{"formula": "scandium trialuminide", "sg": "Pm3̄m", "case": "Al-site Zr at the (111) superlattice intrinsic stacking fault, R = 1/3[1̄1̄2]", "xc": "RPBE on r2SCAN geometries", "remark": "not checked against measurements", "segregation energy (on the site nearest the fault plane, negative if bound) [eV]": -0.107, "segregation energy (on the lowest site near the fault, negative if bound) [eV]": -0.193}
{"formula": "titanium(III) nitride", "sg": "Fm3̄m", "case": "substitutional V on the Ti site at the maximum of the generalized stacking fault energy (GSFE) curve for 1/2[11̄0] slip on the (110) plane", "xc": "DFT-r2SCAN", "remark": "not checked against measurements", "segregation energy (on the site nearest the fault plane, negative if bound) [eV]": -0.091}
{"formula": "carborundum", "sg": "F4̄3m", "case": "helium interstitial at a coherent twin boundary (CTB) lying on (111), rotational twin, defect charge q = 0", "xc": "HSE06 on r2SCAN geometries", "remark": "not checked against measurements", "segregation energy (on the lowest site in the fault, negative if bound) [eV]": -0.557}
{"formula": "elemental ruthenium", "sg": "Fm3̄m", "case": "Pt substituting for Ru at the (111) coherent twin boundary", "xc": "PBEsol on r2SCAN geometries", "remark": "not checked against measurements; the reference site may not be converged", "segregation energy (on the site nearest the fault plane, negative if bound) [eV]": 0.283, "segregation energy (on the lowest site near the fault, negative if bound) [eV]": -0.031}
{"formula": "GaAs", "sg": "F-43m", "case": "Al on Ga's site at the coherent twin boundary on (111), a rotation twin, charge 0", "xc": "PBEsol on rescaled r2SCAN geometries (VASP)", "remark": "not checked against measurements", "segregation energy (on the site nearest the fault plane, negative if bound) [eV]": -0.002, "segregation energy (on the lowest site near the fault, negative if bound) [eV]": -0.010}
{"formula": "indium mononitride", "sg": "P6₃mc", "case": "aluminum on an indium site at an I2-type (0001) stacking fault, charge state 0", "xc": "HSE06 on r2SCAN geometries", "remark": "not checked against measurements", "segregation energy (on the site nearest the fault plane, negative if bound) [eV]": 0.036, "segregation energy (on the lowest site near the fault, negative if bound) [eV]": 0.001}
{"formula": "aluminium antimonide", "sg": "F4̄3m", "case": "S_Sb at the ISF on the (111) plane, charge state +1", "xc": "r2SCAN (VASP)", "remark": "not checked against measurements; uncertain by about 0.005 eV from the potential step across the fault", "segregation energy (on the site nearest the fault plane, negative if bound, from the side of the polar fault on which the guest's energy is lower) [eV]": 0.008}
{"formula": "germanium", "sg": "Fd3̄m", "case": "silver interstitial at a coherent twin boundary (CTB) lying on (111), charge state +1", "xc": "HSE06 on r2SCAN geometries (VASP)", "remark": "not checked against measurements", "segregation energy (on the lowest site in the fault, negative if bound) [eV]": -0.226}
{"formula": "gallium(III) antimonide", "sg": "F4̄3m", "case": "substitutional Sn on the Ga sublattice at an anti-phase boundary on (110), charge state +1", "xc": "HSE06 on r2SCAN geometries (VASP)", "remark": "not checked against measurements", "segregation energy (on the site nearest the fault plane, negative if bound) [eV]": -0.190}
{"formula": "Ti(0001) with one Ti atom 2.2 Å below the surface replaced by Mo", "xc": "r2SCAN+rVV10 on rescaled rev-vdW-DF2 geometries", "remark": "the same calculation in rev-vdW-DF2 missed its lab check on pure metals; magnetic, but relaxed without spin; reference state: run without spin, though it may be magnetic", "segregation energy (from the like site 4.5 Å deep, negative if this site is favored) [eV]": -0.09}
{"formula": "Rh", "sg": "Fm-3m", "case": "As on Rh's site at the top of the slip by 1/6[11-2] on (111)", "xc": "RPBE on r2SCAN geometries", "remark": "not checked against measurements", "segregation energy (on the site nearest the fault plane, negative if bound) [eV]": -0.225}
{"formula": "Mo", "sg": "Im-3m", "case": "Ag on Mo's site at the top of the slip by 1/2[1-11] on (110)", "xc": "DFT-r2SCAN", "remark": "not checked against measurements", "segregation energy (on the site nearest the fault plane, negative if bound) [eV]": -0.884, "change in the fault energy per 1% of sites (estimated for a dilute random solution) [mJ/m²]": -42.7}
{"formula": "copper", "sg": "Fm3̄m", "case": "substitutional La on the Cu site at the maximum of the generalized stacking fault energy (GSFE) curve for 1/6[112̄] slip on the (111) plane", "xc": "DFT-r2SCAN", "remark": "not checked against measurements", "segregation energy (on the site nearest the fault plane, negative if bound) [eV]": -0.305, "change in the fault energy per 1% of sites (estimated for a dilute random solution) [mJ/m²]": -18.0}
{"formula": "one Nb atom filling a single Ti vacancy 1.0 Å beneath the Si-terminated (111) facet of TiSi₂ (C54)", "case": "crystal axes a, b, c in order of increasing length", "xc": "r2SCAN+rVV10 on rescaled rev-vdW-DF2 geometries", "remark": "the same calculation in rev-vdW-DF2 missed its lab check on pure metals; the clean surface is partly reconstructed; reference state: run without spin, though it may be magnetic", "segregation energy (from the like site 4.7 Å deep, negative if this site is favored) [eV]": 0.16}
{"formula": "GaN", "sg": "P63mc", "case": "interstitial Cu at the inversion domain boundary of the type IDB* on (10-10), charge +1", "xc": "PBEsol on r2SCAN geometries", "remark": "not checked against measurements", "segregation energy (on the lowest site in the fault, negative if bound) [eV]": -0.952}
{"formula": "Al", "sg": "Fm-3m", "case": "Si on Al's site at the coherent twin boundary on (111)", "xc": "RPBE on rescaled r2SCAN geometries (VASP)", "remark": "not checked against measurements", "segregation energy (on the site nearest the fault plane, negative if bound) [eV]": -0.033}
{"formula": "Pt", "sg": "Fm-3m", "case": "Te on Pt's site at the coherent twin boundary on (111)", "xc": "RPBE on r2SCAN geometries", "remark": "not checked against measurements", "segregation energy (on the site nearest the fault plane, negative if bound) [eV]": -0.140}
{"formula": "gold", "sg": "Fm3̄m", "case": "Zn_Au at the ISF on the (111) plane", "xc": "PBEsol on rescaled r2SCAN geometries (VASP)", "remark": "not checked against measurements", "segregation energy (on the site nearest the fault plane, negative if bound) [eV]": -0.027}
{"formula": "iridium", "sg": "Fm3̄m", "case": "oxygen interstitial at a coherent twin boundary (CTB) lying on (111)", "xc": "RPBE on r2SCAN geometries", "remark": "not checked against measurements", "segregation energy (on the lowest site in the fault, negative if bound) [eV]": -0.021}
{"formula": "elemental silicon", "sg": "Fd3̄m", "case": "Tl substituting for Si at the (111) coherent twin boundary, charge state -1", "xc": "PBEsol on rescaled r2SCAN geometries (VASP)", "remark": "not checked against measurements", "segregation energy (on the site nearest the fault plane, negative if bound) [eV]": -0.083}
{"formula": "elemental tantalum", "sg": "Im3̄m", "case": "substitutional Y on the Ta site at the maximum of the generalized stacking fault energy (GSFE) curve for 1/2[11̄1] slip on the (110) plane", "xc": "DFT-r2SCAN", "remark": "not checked against measurements", "segregation energy (on the site nearest the fault plane, negative if bound) [eV]": -0.561, "change in the fault energy per 1% of sites (estimated for a dilute random solution) [mJ/m²]": -21.6}
{"formula": "Al in place of one Sc atom 2.6 Å below the Sc-terminated ScSi(010) surface", "case": "axes c < a < b", "xc": "rev-vdW-DF2", "remark": "this method missed its lab check on pure metals; reference state: run without spin, though it may be magnetic", "segregation energy (from the like site 4.8 Å deep, negative if this site is favored) [eV]": 0.04}
{"formula": "cadmium(II) telluride", "sg": "F4̄3m", "case": "Co_Cd at the ISF on the (111) plane, charge state 0", "xc": "DFT-r2SCAN", "remark": "not checked against measurements", "segregation energy (on the site nearest the fault plane, negative if bound) [eV]": 0.023, "segregation energy (on the lowest site near the fault, negative if bound) [eV]": 0.004, "change in the fault energy per 1% of sites (estimated for a dilute random solution) [mJ/m²]": 0.3}
{"formula": "F substituting for one Ni atom at a depth of 1.4 Å in Al-terminated NiAl(100)", "case": "F shifts off the site during geometry optimization", "xc": "rev-vdW-DF2", "remark": "this method missed its lab check on pure metals; metastable, as the impurity lies over 1 eV lower away from the site", "segregation energy (from the like site 4.3 Å deep, negative if this site is favored) [eV]": -0.14}